Simulation summary

tetragonal InPt2Np2 [P4/mbm, #127], (1 0 0) facet, d_slab = 7.6 Å
functional: DFT-PBEsol
net moment: 1.6 μB/atom

trigonal Sn6CuAu3Pd2 [P-3m1, #164], (10-10) facet, d_slab = 10.9 Å
functional: BEEF-vdW
work function: 4.4 eV